DFT results

At the B3LYP-D4/C-PCM level, aqueous-phase H₂PO₄⁻ attack cleaving the Ti–N linkage of the Ti(OH)₃-NHTi(OH)₃ cluster representing an oxidized titanium nitride surface (with 3 extra explicit water molecules and 1 M etchant, route where the new group first attaches to the metal) (remark: this method missed its lab check; a lower path may exist; another path, with a much lower barrier, may be taken instead; the metal has fewer neighbors than in many solids, so may react far more easily than its film; the metal may hold too few waters; ωB97M-V's barriers on metals are below measured ones; forms with a further bridge, which can be much lower, were left out) shows a free energy rise between the two structures that determine the ωB97M-V barrier (25 °C) of 32.7 kJ/mol.